crystal, case, method, remark, result
bare TiN(100), "reaction RuO4 → RuO3* + O* at a full inhibitor layer of trimethoxy(propyl)silane (bound by Si(nPr)(OMe)3 → SiC5H13O2* + CH3O*; 1.7 per nm²), less one molecule per cell,, 1.78 nm² cell, gas at 10 Pa", transition-state theory on rev-vdW-DF2//r2SCAN+rVV10, "not checked against measurements; from a constrained structure, not a true saddle; its electronic state is in doubt; with estimated vibrations", log10 of the reactive sticking coefficient at 250 °C 0.0
methylated amorphous SiO2 with 2.8 Si-CH3/nm² and 1.4 OH/nm² (model of SiOCH), "reaction O-H* + Ru(EtCp)(NC4H4) → O-Ru(EtCp)* + pyrrole (Ru(EtCp)(NC4H4) = (ethylcyclopentadienyl)(pyrrolyl)ruthenium) at a full inhibitor layer of acetic acid (bound by AcOH + OH* → C2H3O2* + H2O; 0.7 per nm²), A = 1.45 nm², P = 10 Pa", transition-state theory on optB88-vdW//r2SCAN+rVV10, not checked against measurements; no saddle was found; one patch of a glass that a learned potential made; the products lie above the transition state; the slab may have a lower form; with estimated vibrations, log10 of the reactive sticking coefficient at 250 °C -11.2
bare W(110), "reaction AlMe3 → AlMe2* + Me* (AlMe3 = trimethylaluminium), 1.13 nm² cell, gas at 10 Pa", transition-state theory on rev-vdW-DF2//r2SCAN+rVV10, this method missed its lab check on sticking probabilities; an upper limit; no saddle was found, log10 of the reactive sticking coefficient at 250 °C 0.0
"native oxide of tungsten, modeled as amorphous WO3 with 4.1 OH per nm²", "reaction O-H* + Ru(EtCp)2 → O-Ru(EtCp)* + EtCpH (Ru(EtCp)2 = bis(ethylcyclopentadienyl)ruthenium) at a full inhibitor layer of (dimethylamino)trimethylsilane (bound by SiMe3(NMe2) + H* → SiC3H9* + C2H7N; 2.7 per nm²), less one molecule per cell,, A = 1.46 nm², P = 10 Pa", transition-state theory on optB88-vdW//r2SCAN+rVV10, not checked against measurements; no saddle was found; one patch of a glass that a learned potential made; the products lie above the transition state; with estimated vibrations, log10 of the reactive sticking coefficient at 250 °C -21.4
bare Mo(110), "reaction MoCl5 → MoCl4* + Cl* at a full inhibitor layer of 1-hexyne (bound by BuCCH → C6H9* + ½ H2; 5.9 per nm²), 1.54 nm² cell, gas at 10 Pa", transition-state theory on optB88-vdW//r2SCAN+rVV10, "not checked against measurements; a structure isn't fully relaxed; from a constrained structure, not a true saddle; the top may be a constrained point on the way into the layer; with estimated vibrations", log10 of the reactive sticking coefficient at 400 °C -26.1
ligand redistribution CuCl(g) + Al(C2H5)3(g) → Cu(C2H5)(g) + Al(C2H5)2Cl(g), -, transition-state theory with Eckart tunneling on ωB97M-V//ωB97X-D3(BJ), "not checked against measurements; in ωB97M-V at 300 °C it's limited by collisions, so only an upper bound; overstated, as the saddle lies below the reactants; the pair may be trapped as a complex", "log₁₀ reaction probability per collision (100 °C, high-pressure limit) 0.0; log₁₀ reaction probability per collision (200 °C, high-pressure limit) 0.0; log₁₀ reaction probability per collision (300 °C, high-pressure limit) 0.0; log₁₀ reaction probability per collision (400 °C, high-pressure limit) 0.0"
gas-phase ligand-exchange reaction MoCl5 + SiH3N(CH3)2 → Mo(N(CH3)2)Cl4 + SiH3Cl, -, transition-state theory with Eckart tunneling on ωB97M-V//ωB97X-D3(BJ), "not checked against measurements; overstated, as the saddle lies below the reactants", "log₁₀ reaction probability per collision (100 °C, high-pressure limit) -8.4; log₁₀ reaction probability per collision (200 °C, high-pressure limit) -8.2; log₁₀ reaction probability per collision (300 °C, high-pressure limit) -8.0; log₁₀ reaction probability per collision (400 °C, high-pressure limit) -7.9"
bare Ru(0001), "reaction CF3C2H4SH → C3H4F3S* + H* (by S-H scission), 1.01 nm² cell, gas at 10 Pa", transition-state theory on rev-vdW-DF2//r2SCAN+rVV10, this method missed its lab check on sticking probabilities; an upper limit; no saddle was found, log10 of the reactive sticking coefficient at 250 °C 0.0
abstraction reaction In(CH3)3 + Cl → In(CH2)(CH3)2 + HCl in the gas phase, -, transition-state theory with Eckart tunneling on ωB97M-V//ωB97X-D3(BJ), "overstated, as the saddle lies below the reactants; the pair may be trapped as a complex", "log₁₀ reaction probability per collision (100 °C, high-pressure limit) 0.0; log₁₀ reaction probability per collision (200 °C, high-pressure limit) -0.2; log₁₀ reaction probability per collision (300 °C, high-pressure limit) -0.5; log₁₀ reaction probability per collision (400 °C, high-pressure limit) -0.7"
a-Si3N4 surface bearing 4.3 NH2 groups and 4.3 NH groups per nm², "reaction N-H* + Hf(OiPr)4 → N-Hf(OiPr)3* + iPrOH (Hf(OiPr)4 = tetraisopropoxohafnium) at a full inhibitor layer of acetylacetone (enol) (bound by Hacac + NH2* → C5H7O2* + NH3; 3.4 per nm²), less one molecule per cell,, A = 1.16 nm², P = 10 Pa", transition-state theory on rev-vdW-DF2//r2SCAN+rVV10, "not checked against measurements; from a constrained structure, not a true saddle; its edge-sharing tetrahedra may be unusually reactive; one patch of a glass that a learned potential made; the slab has a lower form; with estimated vibrations", log10 of the reactive sticking coefficient at 250 °C -27.9
gas-phase oxidative addition RhCp + H2O → RhHCp(OH), -, transition-state theory with Eckart tunneling on ωB97M-V//ωB97X-D3(BJ), "this method missed its lab check on rates; needs a change of spin, so may be far slower; may be far slower at low pressure", "log10 per-collision reaction probability (singlet PES, HPL, 100 °C) -9.5; log10 per-collision reaction probability (singlet PES, HPL, 200 °C) -8.4; log10 per-collision reaction probability (singlet PES, HPL, 300 °C) -7.6; log10 per-collision reaction probability (singlet PES, HPL, 400 °C) -7.1"